Computed values

Compound	Symmetry	System	Method	Result
RbCdBiF6	P312	cell parameters taken from RbHgBiF6	DFT-LDA	computed Eg (direct) 4.461 eV
TaVPd2Al2	P-4m2	-	vdW-DF3-opt2	bulk elastic modulus 150 GPa